Simulation summary

- monoclinic La3Ag2LiO6 [C2/m]: optB88-vdW (remark: doubtful: it includes the strain energy of another functional's geometry) formation energy -2.6 eV per atom
- ZrIrNiSi2 [I-4m2]: WC density of states within about 0.2 eV of the Fermi level 0.551 states/eV per atom
- Mo2GaC MAX phase [P63/mmc], -1% uniaxial strain along [1-100]: GGA-PBEsol lowest optical phonon at the zone centre (negative if imaginary) 80.12 cm⁻¹
- trigonal W2VTa3C3 [P3m1]: GGA-PBEsol elastic constant C33 516.8 GPa, elastic constant C44 136.8 GPa, Poisson's ratio (Hill average) 0.268, longitudinal speed of sound in a polycrystal 5.797 km/s, transverse speed of sound in a polycrystal 3.264 km/s, elastic Debye temperature 463.5 K
- rhombohedral TiPbLa2O6 [R-3]: GGA-PBEsol (remark: without LO-TO splitting) highest zone-center phonon frequency 641 cm⁻¹
- monoclinic ordered LaMo0.5W0.5N3 [Pm]: WC formation energy -1.3 eV per atom
- monoclinic Bi2CdCaS4Br2 [C2/m]: r²SCAN mean electron effective mass 0.41 electron masses
- tetragonal Cs2SeI4 [I4/mmm], biaxial ε_∥ = -2.4%, (001) plane: CHGNet 0.3.0+D3(BJ) (machine-learned potential) energy relative to the unstrained cell 1.533 meV/atom, mean in-plane stress, positive in tension -0.226 GPa